Simulation summary

GaAl3B2N6 [Cm], Sn substituting for Al (site 3 of 3), 1 in 9 by PET-OMat-S+D3(BJ) (machine-learned potential) -> ΔE_sub 4.63 eV
HfSnS₃Se [P3m1, trigonal], substitutional Cl impurity at the S site (site 2 of 3), 1/12 substitution by PBE+D3(BJ) -> ΔE_sub -0.03 eV